Computed values

a shorted capacitor of tetragonal (P4mm) KNbO3 (001) between Au(001) electrodes, 16 cation planes thick, ending in NbO2 below and KO above, fcc Au strained to fit the film, abrupt single-domain model, polarized toward the top interface | r2SCAN+rVV10 (remark: not checked against measurements) | out-of-plane strain in the film's middle (relative to the bulk at the same in-plane lattice) 0.8 % | mean out-of-plane polar cation-anion offset in the bulk 0.14 Å
Ag(111)/w-ZnO(0001)/Ag(111) capacitor in short circuit, idealized single-domain stack with sharp interfaces, film of 8 cation planes, its in-plane lattice imposed on cubic close-packed Ag | r2SCAN+rVV10 (remark: not checked against measurements) | out-of-plane strain in the film's middle (relative to the bulk at the same in-plane lattice) -0.1 % | mean out-of-plane polar cation-anion offset in the bulk 0.63 Å